Computed values

r2SCAN+rVV10 gives LiBC$_2$O$_4$F$_2$·2H$_2$O (P2$_1$/c) an average vibrational frequency of the lithium atoms of 360 cm⁻¹, an average vibrational frequency of the hydrogen atoms of 1691 cm⁻¹, an average vibrational frequency of the boron atoms of 884 cm⁻¹, an average vibrational frequency of the carbon atoms of 970 cm⁻¹, an average vibrational frequency of the oxygen atoms of 498 cm⁻¹ and an average vibrational frequency of the fluorine atoms of 346 cm⁻¹.

r2SCAN meta-GGA gives τ-Ta$_2$Ni$_{21}$B$_6$ an average vibrational frequency of the tantalum atoms of 120 cm⁻¹, an average vibrational frequency of the nickel atoms of 220 cm⁻¹ and an average vibrational frequency of the boron atoms of 508 cm⁻¹.

r2SCAN meta-GGA predicts that Ga$_4$SnO$_8$ (C2/m) has an average vibrational frequency of the gallium atoms of 243 cm⁻¹, an average vibrational frequency of the tin atoms of 219 cm⁻¹ and an average vibrational frequency of the oxygen atoms of 485 cm⁻¹.

r2SCAN meta-GGA gives Ba$_3$MgPt$_2$O$_9$ (P$\bar{3}$m1) an average vibrational frequency of the barium atoms of 110 cm⁻¹, an average vibrational frequency of the magnesium atoms of 273 cm⁻¹, an average vibrational frequency of the platinum atoms of 191 cm⁻¹ and an average vibrational frequency of the oxygen atoms of 359 cm⁻¹.

r2SCAN meta-GGA gives Mn₃AuN (Pm3̄m, cubic) an average vibrational frequency of the manganese atoms of 216 cm⁻¹, an average vibrational frequency of the gold atoms of 93 cm⁻¹ and an average vibrational frequency of the nitrogen atoms of 527 cm⁻¹.

r2SCAN+U gives Sr$_4$Ca$_3$MnO$_8$ (R$\bar{3}$m) an average vibrational frequency of the strontium atoms of 155 cm⁻¹, an average vibrational frequency of the calcium atoms of 228 cm⁻¹, an average vibrational frequency of the manganese atoms of 113 cm⁻¹ and an average vibrational frequency of the oxygen atoms of 320 cm⁻¹.

r2SCAN meta-GGA predicts that Ba$_2$Ir$_3$O$_8$ (C2/m) has a ⟨ω$_{ph}$⟩ of 335 cm⁻¹, a Debye temperature from the mean phonon frequency of 643 K, a maximum phonon gap of 25 cm⁻¹, an energy of zero-point lattice vibrations of 62.3 meV/atom and a specific isochoric heat capacity c$_v$ at T = 298 K of 0.258 J/(g K).

r2SCAN meta-GGA gives SrNiIn$_4$ (Cmcm) an average vibrational frequency of the strontium atoms of 112 cm⁻¹, an average vibrational frequency of the nickel atoms of 156 cm⁻¹ and an average vibrational frequency of the indium atoms of 96 cm⁻¹.